Simulation summary

amorphous In-Ga mixed oxide with a molar In-to-Ga ratio of 1:5, O atom (bonded to 1 In and 2 Ga; 3.02 Å from the defect) at an O vacancy holding two H (charge +2; as one H on metal and a hydroxyl; the missing O was bonded to 3 Ga; nearest metals Ga at 1.8 Å, Ga at 2.1 Å, Ga at 2.1 Å, Ga at 3.1 Å and Ga at 3.6 Å) by LAK on r2SCAN geometries (remark: such values missed their lab check; a learned potential made the glass) → ¹⁷O QCC (C_Q) 5.00 MHz
amorphous Ga-Zn mixed oxide with a molar Ga-to-Zn ratio of 2:1, O atom (neighbours Ga at 1.92 Å (which has 5 O), Ga at 1.94 Å (3 O), Zn at 2.02 Å (4 O), Zn at 2.08 Å (5 O); 2.94 Å from the defect) at an O vacancy holding two H (charge 0; as two H on metals; the missing O was bonded to 2 Ga and 2 Zn; nearest metals Ga at 2.2 Å, Ga at 2.4 Å, Zn at 2.5 Å, Zn at 2.6 Å and Ga at 3.6 Å) by r²SCAN (remark: such values missed their lab check; a learned potential made the glass) → ¹⁷O QCC (C_Q) -2.81 MHz, EFG asymmetry parameter η 0.28
amorphous In-Zn oxide (In:Zn = 1:1), O atom (bonded to 3 In; 2.91 Å from the defect) at interstitial H (charge +1; as a hydroxyl; nearest metals In at 2.6 Å, Zn at 2.6 Å, In at 2.6 Å, In at 2.7 Å and In at 3.2 Å) by HSE06 on r2SCAN geometries (remark: such values missed their lab check; a learned potential made the glass) → ¹⁷O QCC (C_Q) 5.90 MHz
amorphous Ga-Zn mixed oxide with a molar Ga-to-Zn ratio of 1:2, O atom (bonded to 2 Ga and 1 Zn; 2.85 Å from the defect) at an O vacancy with one H 4.0 Å away (charge -1; as H on metal; the missing O was bonded to 1 Ga and 2 Zn; the metals nearest to the vacant site are Zn at 1.4 Å, Zn at 1.7 Å, Ga at 2.1 Å, Ga at 3.1 Å and Zn at 3.2 Å) by LAK on r2SCAN geometries (remark: such values missed their lab check; a learned potential made the glass; metals trap two of the electrons, and in HSE06 such forms are almost never as stable as charge +1) → ¹⁷O QCC (C_Q) 4.21 MHz